Calculated properties

MgCd₂Zn₂O₅ in P1, no. 1, -3% (001) biaxial strain, out-of-plane dimension fixed by SevenNet-0 (machine-learned potential) -> energy relative to the unstrained cell 19.93 meV/atom, mean in-plane stress, positive in tension -8.051 GPa
calcium zirconium trioxide (CaZrO₃) in Cmcm, no. 63 by PBEsol -> hole mass (harmonic mean over directions) 0.959 m_e
BaCa₂Sn₄ in Immm, no. 71 by PBEsol -> lattice constant a 4.498 Å, lattice constant b 4.839 Å, lattice constant c 20.31 Å, density 5.200 g/cm³, mean distance to the nearest neighbour 3.068 Å
LuCuP₂ in P4/nmm, no. 129 by HSE06 -> volume 16.2 Å³ per atom
RuN₃O₃Br in P6₃mc, no. 186 by rVV10 -> calculated smallest direct gap 1.008 eV
CaIrO3-type Ga2O3 in Cmcm by MACE-MPA-0 (machine-learned potential) -> formation energy -1.75 eV per atom [observed: Ga2O3 (C2/m): formation enthalpy = -1080 kJ/mol (298 K)]
Pd₂Pb in P6₃/mmc, no. 194, +2% (0001) biaxial strain, out-of-plane dimension fixed by r²SCAN (remark: doubtful: the average over energy may be far from the value at the Fermi level itself, and can even change the other way) -> density of states within about 0.2 eV of the Fermi level 0.500 states/eV per atom
Ba₂HFBr₂ in P-4m2, no. 115 by PBEsol -> mean electron effective mass 0.51 electron masses
CrF6 in R-3, -0.75% biaxial strain in the (11-20) plane by r2SCAN+rVV10 -> density 3.407 g/cm³, mean distance to the nearest neighbour 1.738 Å, shortest distance from Cr to its first shell of neighbours 1.738 Å, longest distance from Cr to its first shell of neighbours 1.739 Å, strain normal to the (11-20) plane 0.385 %
ScPd₈ in I4/mmm, no. 139 by SevenNet-0 (machine-learned potential) -> elastic constant C44 51.85 GPa, Poisson's ratio (Hill average) 0.396, longitudinal speed of sound in a polycrystal 4.290 km/s, transverse speed of sound in a polycrystal 1.784 km/s, elastic Debye temperature 239.7 K
HfV3Mg2C2 in P3m1 by LDA (remark: doubtful: the average over energy may be far from the value at the Fermi level itself, and can even change the other way) -> density of states within about 0.2 eV of the Fermi level 0.754 states/eV per atom
La₄BiS₇ in P-4m2, no. 115, P = 4 GPa by r2SCAN+SOC -> density of states within about 0.4 eV of the Fermi level 0.215 states/eV per atom
CrMoP₂ in P-6m2, no. 187, ordered P-6m2 structure with 6% unlike-atom pairs by OFR2 -> density of states within about 0.4 eV of the Fermi level 0.532 states/eV per atom
Ga₂AlN₂Sb in P6₃mc, no. 186, P = 0.5 GPa by EV93 (remark: doubtful) -> density of states within about 0.4 eV of the Fermi level 0.197 states/eV per atom
CuAl₆ in C2/m, no. 12, P = 10 GPa by HSE06 -> calculated band gap 0.00 eV
SnSbSe2 in P21/m by SevenNet-l3i5 (machine-learned potential) -> formation energy -0.25 eV per atom
La₂TaNbO₈ in C2, no. 5, (100) in-plane biaxial strain of +1.6% by PBE0 -> calculated band gap 6.30 eV
NiZnC₄N₄ in P4₂/mcm, no. 132, P = 6 GPa by PBEsol -> volume 14.5 Å³ per atom
WMo2S2Se2Te2 in P3m1, P3m1 order with 8% unlike pairs by GAM (remark: doubtful: it includes the strain energy of another functional's geometry) -> energy relative to the P3m1 order with 0% unlike pairs -0.456 meV/atom
BaCo₂Si in P6₃/mmc, no. 194, (0001) in-plane biaxial strain of -2.4% by PBEsol -> volume 18.6 Å³ per atom
BaAg₂SiSe₂Te₂ in Fmm2, no. 42, +1% [001] uniaxial strain by r²SCAN -> energy relative to the unstrained cell 0.186 meV/atom, uniaxial stress, positive in tension 0.230 GPa
HfTiZr2Co2Si6 in Cm by PBEsol -> formation energy -0.47 eV per atom
C₄Cl₃CoO₄Si in R3, no. 146 by LDA -> volume 17.1 Å³ per atom
Ta₃CrW₂C₃ in P3m1, no. 156 by r²SCAN -> density 14.54 g/cm³, mean distance to the nearest neighbour 2.118 Å, lattice constant a 3.056 Å, lattice constant c 14.10 Å, mean distance from the Cr site to its 3 nearest neighbours 2.010 Å
RhPtAl₂ in Fm-3m, no. 225 by SCAN+rVV10 -> volume 13.4 Å³ per atom
Mg2CuGaSe4 in Aem2 by HSE06 -> energy relative to the I-42m order 14.11 meV/atom
AsFCl₂ in Cm, no. 8 by r2SCAN+D3(BJ) (remark: doubtful: it relaxed to a cell whose proportions differ from the given one's by over 8%) -> volume 25.6 Å³ per atom
InAl5As4Sb2 in P3m1 by PET-OMAD-S (machine-learned potential) -> shear modulus (Hill average) 28.19 GPa, Young's modulus (Hill average) 72.75 GPa, elastic constant C11 93.89 GPa, elastic constant C12 42.42 GPa, elastic constant C13 32.21 GPa, elastic constant C33 120.7 GPa
AuAlGeSe₄ in I-4, no. 82 by WC -> volume 24.0 Å³ per atom
NbMoW₅ in Cm, no. 8 by MACE-MPA-0 (machine-learned potential) -> lowest optical phonon at the zone centre (negative if imaginary) 133.6 cm⁻¹
Fe6In2SnSb in P-6m2, spins alternating (11-20) planes by PBEsol -> density of states within about 0.4 eV of the Fermi level 1.185 states/eV per atom, largest spin moment on one atom 2.391 μB, energy relative to the ferromagnetic start 108.6 meV per Fe atom
B₇PAs₂Sb₄ in R3m, no. 160 by r²SCAN -> hole mass (harmonic mean over directions) 0.247 m_e